Simulation summary

1. gas-phase dissociative ionization e⁻ + SnH(NMe2)2 → SnH(NMe2) + NMe2⁺ (rearranged) + 2 e⁻: r2SCAN-D4//ωB97X-D3(BJ) (remark: not checked against measurements) thermochemical onset at 0 K 6.99 eV
2. beta-silicon nitride, Ir_Si, charge -2, spin 1/2, about C1 symmetry, nucleus: Si with 4 N at 1.63 to 1.75 Å, 3.16 Å from the atom with the most spin: DD-PBE0 on HSE06 geometries (remark: the ground state is unsure; the isotropic part lacks core polarization) ²⁹Si isotropic hyperfine coupling constant -7.43 MHz, b(²⁹Si) (A∥ = a + 2b) -1.05 MHz
3. tetragonal PbTiO3 (space group P4mm), N on O's site, on the 2c site with 2 Ti neighbours at a mean 1.97 Å: r2SCAN with HSE06 band edges (remark: a further charge may be stable; a charge may not be stable; this method missed its lab check) maximum stable charge state, q_max 5 e
4. rutile tin dioxide, Nb_Sn-Ga_Sn pair, charge +1, spin 1/2, about Cs symmetry, nucleus: Sn with 6 O at 2.05 to 2.09 Å, 4.85 Å from the atom with the most spin, mean of 2 alike: PBEsol on HSE06 geometries integrated spin magnetization in the atom's Voronoi volume -0.001 electrons
5. Si at the Σ13 (431) symmetric tilt grain boundary about [-111] in bcc W, one segregated atom for every 1.02 nm² of boundary: DFT (PBEsol) (remark: the same calculation in r2SCAN missed its lab check) segregation energy at the most stable site, relative to a substitutional site in bulk W (negative = favorable segregation) -1.08 eV
6. gaseous SiH(SiH3)2, name: hydridobis(silyl)silicon: binary-encounter-Bethe (BEB) theory on G0W0 levels//ωB97X-D3(BJ) (remark: not checked against measurements) total ionisation cross section σ_ion for 70 eV electrons 13.7 Å², total ionisation cross section σ_ion for 100 eV electrons 12.5 Å², total ionisation cross section σ_ion for 200 eV electrons 9.01 Å², total ionisation cross section σ_ion for 500 eV electrons 4.91 Å², total ionisation cross section σ_ion for 1000 eV electrons 2.88 Å²
7. In(OH)2(H2O)–OIn(OH)2(H2O) + H2O (aqueous In–O cleavage assisted by NH3, In2O3 cluster model), with 3 extra water molecules treated explicitly, 1 mol L⁻¹ etchant, via hydrolysis: ωB97M-V/SMD//B3LYP-D4 (remark: this method missed its lab check; rough, as its top isn't a saddle; the metal has fewer neighbors than in many solids, so may react far more easily than its film; the metal may hold too few waters; ωB97M-V's barriers on metals are below measured ones; forms with a further bridge, which can be much lower, were left out) Gibbs free energy barrier at 25 °C (largest rise from the reactants or any preceding minimum) 34.8 kJ mol⁻¹, log10 of the Eyring rate constant per bond (s⁻¹) at 25 °C and 1 M etchant 6.7
8. Fe_2 cluster on monolayer MoSe2, energetically preferred 3D or upright adsorption geometry: r2SCAN+rVV10 minimum Fe-Fe interatomic distance in the cluster 2.19 Å, d_min(Se_surf) 2.34 Å, cluster charge by Bader (QTAIM) partitioning 0.47 e, cluster-projected net spin moment, Hirshfeld scheme 6.2 μB, E_adh, frozen free-cluster reference (positive = bound) 1.85 eV
9. IGZO (space group P2/m), Re_Ga, Ga and Zn ordered in rows, charge +2, spin 1, about Cs symmetry, nucleus: In with 6 O at 2.13 to 2.25 Å, 3.69 Å from the atom with the most spin, mean of 2 alike: hybrid DFT (HSE06) (remark: the isotropic part lacks core polarization) A_iso(¹¹⁵In) 28.9 MHz, axial component of the ¹¹⁵In hyperfine tensor, (A∥ − a_iso)/2 2.06 MHz
10. reaction Zr(MeCp)2* + H* → Zr(MeCp)* + MeCpH* on Si-terminated ZrSi2(021) (axes c < a < b), MeCpH: 1-methylcyclopentadiene: RPBE//rev-vdW-DF2 (remark: the saddle is only one stage's, and another may be higher; DFT didn't follow the whole path) activation barrier with respect to the separately adsorbed reactants 1.91 eV
11. splitting of surface-bound O3 into surface-bound O2 and O on the rhodium (211) surface already carrying 1.7 cyclopentadienyl ligands per square nanometer, 1.78 nm² of surface per periodic cell: r2SCAN+rVV10//rev-vdW-DF2 (remark: the same calculation in rev-vdW-DF2 missed its lab check on clean surfaces' barriers; it may split as it lands; the search may have missed a lower arrangement of the layer; no saddle was found on the path; the slab's lower magnetic state isn't used) height of the proposed path's energy maximum above the individually adsorbed products 3.02 eV
12. Hf on Si's site near the interface of monoclinic HfO2(001) on amorphous SiO2, 1.6 Å into the amorphous SiO2 from interface 2, at a site bonded to 4 O, Fermi level at the VBM of monoclinic HfO2, against hcp Hf and Si: DFT (r2SCAN) (remark: one site in one model; includes a wider rearrangement of the stack; its depth differs with its charge; not checked against measurements) defect formation energy E_f for q = +1 0.88 eV